First-principles data

Within HSE06 on r2SCAN geometries, H interstitial at the In-core 90° Shockley partial dislocation in InP (indium phosphide) [F4̄3m, #216] (Burgers vector 1/6⟨112⟩, line along ⟨110⟩, glide plane (111), core structure: glide set, with the double-period reconstruction, one defect per 16.7 Å of line) (remark: the same calculation in r2SCAN missed its lab check in Si; includes the potential of a charged line, which depends on the cell) is found to have a segregation energy to the dislocation with EF at VBM + 0.82 eV, sign chosen so that positive means attraction of 1.19 eV and a segregation energy to the dislocation with EF at VBM + 1.35 eV, sign chosen so that positive means attraction of 1.15 eV.

Within rev-vdW-DF2, atomic H adsorbed on Si-terminated tetragonal MoSi2(112) precovered with 3.6 (Cp) per nm² (lateral cell area: 1.65 nm²) (remark: this method missed its lab check on clean surfaces; the search may have missed a lower arrangement of the layer) is found to have a formation energy w.r.t. H₂ gas of -0.22 eV.

A Ga atom (bonded to 4 O; 3.97 Å from the defect) at an O vacancy holding one H (charge +1; as H on metal; the missing O was bonded to 1 Ga and 3 Zn; nearest metals Ga at 1.8 Å, Zn at 2.0 Å, Zn at 2.5 Å, Zn at 2.7 Å and Ga at 3.2 Å) in amorphous Ga-Zn oxide (Ga:Zn = 1:5) was studied in r2SCAN (remark: not checked against measurements; a learned potential made the glass; without the cell's charged background, about 0.2 eV higher per unit of positive charge; with the core hole its sign may differ), where its initial-state Ga 1s binding energy relative to the average for gallium in the defect-free film equals -0.18 eV and its initial-state ΔBE(Ga 1s) vs. the same atom without the defect equals -0.04 eV.

a vacant Ge site near the interface between a SiO₂ layer and the underlying Si₀.₇₅Ge₀.₂₅(110) held at the in-plane lattice constant of Si (4.8 Å into the Si₀.₇₅Ge₀.₂₅ from interface 1, site bonded to 1 Ge and 3 Si, Fermi level set to the Si₀.₇₅Ge₀.₂₅ valence-band maximum, relative to Ge) was studied in HSE06 (remark: one site in one model; not checked against measurements), where its formation energy for a defect charge of +1 equals 3.77 eV and its formation energy for a defect charge of -2 equals 4.53 eV.

Re on the Mg site (ReMg) in MgO (magnesium oxide) [Fm3̄m, #225] (lowest-energy configuration for each charge state) was studied in r2SCAN (remark: the supercell may bias an open shell's anisotropy; not checked against measurements), where its triply degenerate eigenvalue of the elastic dipole tensor (q = +2, EF = Ev, > 0 for dilatation of the crystal) equals 6.6 eV.

Within ωB97M-V/C-PCM//B3LYP-D4, the wet-etch step in which aqueous F⁻ breaks the Ge-O bond of the SiGe cluster model Ge(SiH₃)₃-OH (3 additional explicit waters, etchant concentration 1 mol/L, associative mechanism, alternative to the lowest-energy path located) (remark: this method missed its lab check; rough, as a constrained structure stands in for a saddle) is found to have a largest free energy barrier at 25 °C measured from the reactants or any preceding minimum of 78.6 kJ mol⁻¹.

Within r2SCAN, Os on the Ti site (OsTi) in rutile titanium dioxide [P4₂/mnm, #136] (net magnetization 2 μB (q = +2), 3 μB (q = +1)) (remark: depends on the cell's size; such energies were too low in their lab check) is found to have a vertical photoluminescence energy for electron capture at charge +2 of 0.69 eV and a vertical electron photoionization energy of the defect in charge state +1 of 2.01 eV.

The Y-Sc pair (YHf–ScHf) in HfZrO₄ (HZO) [Pc, #7] (polar orthorhombic phase, Hf and Zr in alternate (001) planes, charge 0, atom: Sc with 7 O at 2.09 to 2.44 Å, part of the defect) was studied in r2SCAN, where its ground-state q_Bader(Sc) equals 2.11 e.

Within RPBE ΔSCF on r2SCAN+rVV10 geometries, a C atom (in C6H14NSi; bonded to 3 H and C; one of 4 alike) of reacted SiH3(NiPr2) (split into C6H14NSi (on Rh) and 3 × H (on Rh)) on bare Rh(111) (coverage 1.01 per nm²) (remark: not checked against measurements; other products may be lower; the hole is probably overscreened in this small cell; a charge-transfer final state, so the main line may lie higher) is found to have an EB(C 1s) + Φ(adsorbate-free surface) − EB(C 1s, C bonded to 3 H and C in SiH₃(NiPr₂) gas) of -0.62 eV.

Within r2SCAN molecular dynamics, the recoil ejection of SiCl from the surface of Si0.5Ge0.5(100)-(2×1), with one Cl on each dimer atom (kick along the outward normal to the group SiCl as a whole, which has 2 Si-Si and 1 Si-Ge bonds to the surface and whose Si lies 2.10 Å below the highest atom, 1.22 nm² cell at 0 K, one trajectory after a recoil of 8.721 eV) is found to have a largest substrate-atom displacement u_max at the instant the emitted SiCl gets clear of 0.96 Å.

Within r2SCAN, Se on the O site (SeO) in monoclinic zirconium dioxide (3-fold Zr-coordinated O site, mean distance 2.09 Å, total magnetic moment 0 μB for q = 0 and 1 μB for q = -1) (remark: one charge would lose its carrier to a band) is found to have a generalized coordinate change ΔQ, charge states 0/-1 of 1.28 amu^½ Å and a maximum ionic displacement between the 0 and -1 charge states of 0.13 Å.

O diffusion along the Σ7 (0001) twist grain boundary in hcp Ru was studied in RPBE (remark: the same calculation in r2SCAN missed its lab check), where its segregation energy relative to the most stable site in bulk Ru (negative = favourable) equals -1.14 eV.